Simulation summary

| Compound | Symmetry | System | Theory | Remark | Surface formation energy [J/m2] |
|---|---|---|---|---|---|
| Co2Ag | P-3m1 | (10-10) surface, 4.5 Å film | DFT (PBEsol) | - | 1.66 |
| InGa2Al2N5(110) surface | I4mm | 6.4 Å thick film | hybrid DFT (HSE06) | - | 0.85 |
| HoTl3(111) surface | Pm-3m | 8.1 Å thick film | PET-OMat-S (machine-learned potential) | - | 0.55 |
| HfFeP(100) surface | Pnma | 15.5 Å thick film | SevenNet-l3i5 (machine-learned potential) | - | 1.86 |
| In3Ga2P4Sb(11-20) surface | R3m | 6.2 Å thick film | r²SCAN+SOC | - | 0.60 |
| CsMoTeO6(11-20) surface | P312 | 5.4 Å thick film | hybrid DFT (HSE06) | doubtful: it includes the strain energy of another functional's geometry | 0.20 |
| CuGe2P3(010) surface | Imm2 | 11.3 Å thick film | DFT (LDA) | doubtful: it includes the strain energy of another functional's geometry | 1.10 |
| gamma-manganese monoselenide(10-10) surface | - | 14.3 Å thick film | DFT (r2SCAN) | not the ground state | 0.45 |
| YTiNbIr2(100) surface | I-4m2 | 8.6 Å thick film | PET-OMAD-S (machine-learned potential) | - | 1.86 |
| Zr5S2 | C2/c | (001) surface, 12.7 Å film | BEEF-vdW | doubtful: it includes the strain energy of another functional's geometry | 1.64 |
| SrRuFeO6 | P312 | (11-20) surface, 5.0 Å film | PBEsol+SOC | doubtful: it includes the strain energy of another functional's geometry | 0.56 |
| Pb5Sn2S7(001) surface | P-1 | 9.2 Å thick film | DFT (r2SCAN) | doubtful: it includes the strain energy of another functional's geometry | 0.20 |